Simulation summary

LiLa2I3 (#139), face: (0 0 1)
functional: r2SCAN+rVV10, with faces that a learned potential relaxed and DFT didn't
energy of formation of a 5 nm nanocrystal based on surface slabs optimised with an ML potential instead of DFT: -1.146 eV atom⁻¹

La4Ni13 (#166)
functional: r2SCAN, with faces that a learned potential relaxed and DFT didn't
energy of formation of a 5 nm nanocrystal based on surface slabs optimised with an ML potential instead of DFT: -0.040 eV atom⁻¹

CsRbZn8Sb2Te6O32 (P-1)
functional: r2SCAN, with faces that a learned potential relaxed and DFT didn't
energy of formation of a 5 nm nanocrystal based on surface slabs optimised with an ML potential instead of DFT: -1.299 eV atom⁻¹

Ag3Nb4O12 (#148)
functional: r2SCAN, with faces that a learned potential relaxed and DFT didn't
energy of formation of a 5 nm nanocrystal based on surface slabs optimised with an ML potential instead of DFT: -2.063 eV atom⁻¹

Al2SnS4 (#79)
functional: r2SCAN, with faces that a learned potential relaxed and DFT didn't
energy of formation of a 5 nm nanocrystal based on surface slabs optimised with an ML potential instead of DFT: -0.921 eV atom⁻¹

Gd2GaTaO7 (#74), face: (0 0 1)
functional: r2SCAN, with faces that a learned potential relaxed and DFT didn't
energy of formation of a 5 nm nanocrystal based on surface slabs optimised with an ML potential instead of DFT: -3.074 eV atom⁻¹

KCoO2 (#129)
functional: r2SCAN+U, with faces that a learned potential relaxed and DFT didn't
energy of formation of a 5 nm nanocrystal based on surface slabs optimised with an ML potential instead of DFT: -1.368 eV atom⁻¹

CsCuSnS3 (#17)
functional: r2SCAN+rVV10, with faces that a learned potential relaxed and DFT didn't
energy of formation of a 5 nm nanocrystal based on surface slabs optimised with an ML potential instead of DFT: -0.672 eV atom⁻¹

defect chalcopyrite CdIn2Te4 (I-4)
functional: r2SCAN+rVV10, with faces that a learned potential relaxed and DFT didn't
energy of formation of a 5 nm nanocrystal based on surface slabs optimised with an ML potential instead of DFT: -0.324 eV atom⁻¹

KCa2Ta3O10 (#11)
functional: r2SCAN, with faces that a learned potential relaxed and DFT didn't
energy of formation of a 5 nm nanocrystal based on surface slabs optimised with an ML potential instead of DFT: -3.078 eV atom⁻¹

Sc3SbTe (#129)
functional: r2SCAN, with faces that a learned potential relaxed and DFT didn't
energy of formation of a 5 nm nanocrystal based on surface slabs optimised with an ML potential instead of DFT: -0.897 eV atom⁻¹

La5Ni3Ga2Si3BrF (#160)
functional: r2SCAN, with faces that a learned potential relaxed and DFT didn't
energy of formation of a 5 nm nanocrystal based on surface slabs optimised with an ML potential instead of DFT: -1.061 eV atom⁻¹